First-principles data

crystal & system & functional & remark & binding energy (bound if positive) versus interstitial H at a depth of 7.3 Å in GaAs, Fermi energy at mid-gap of GaAs [eV] & binding energy (positive if bound) relative to interstitial H 7.3 Å into the GaAs, Fermi level at the CBM of GaAs [eV] \\
\hline
regular As-As bond with an added H atom near the Al₂O₃/As-terminated GaAs(001) interface & 1.0 Å into the GaAs from interface 1, the upper As-terminated (001) face of GaAs against Al2O3 & HSE06 & one site in one model; not checked against measurements & 1.06 & 1.48 \\